First-principles data

With HSE06+D3, we obtain for C3H9ClSi [P21/m] a mass density of 1.153 g cm⁻³, an avg. NN distance r$_{NN}$ of 1.218 Å and an angle between the a and c axes of the conventional cell of 91.39 deg. With DFT (r2SCAN), we obtain for intermetallic Co$_3$Zn [Imm2] a magnetization M of 1.27 μB/atom.